Within RPBE, a neutral vacancy on the N sublattice (site 3 of 3) in Nb4CN3 in Cm, no. 8 (24-atom cell, chemical potentials of the pure elements) (remark: doubtful: it includes the strain energy of another functional's geometry) is found to have a defect formation energy of 3.82 eV. Neutral Cu at an interstitial site in MoWSe4 in P-6m2, no. 187 (24-atom cell, chemical potentials of the pure elements) was studied in LDA (remark: doubtful: it includes the strain energy of another functional's geometry), where its defect formation energy equals 2.25 eV. Within PBEsol, a neutral vacancy on the O sublattice in CoPtO2 in R-3m, no. 166 (28-atom cell, chemical potentials of the pure elements) is found to have a defect formation energy of 3.42 eV. A neutral Te antisite on the Se site in a sheet of GaInSeTe (36-atom cell, chemical potentials of the pure elements) was studied in PBE, where its defect formation energy equals 0.41 eV.